Calculated properties

spinel Sc2CdS4
functional: PET-OMat-S (machine-learned potential)
cell volume per atom: 22.7 Å³ per atom

Pt3CuAl4 (R3)
functional: MACE-MPA-0 (machine-learned potential)
cell volume per atom: 14.4 Å³ per atom

CrDy2Ge2 (C2/m)
functional: GGA-PBE
cell volume per atom: 21.1 Å³ per atom

LaBaLiTeO6 (F-43m), pressure: 8 GPa
functional: GGA-PBEsol
cell volume per atom: 11.8 Å³ per atom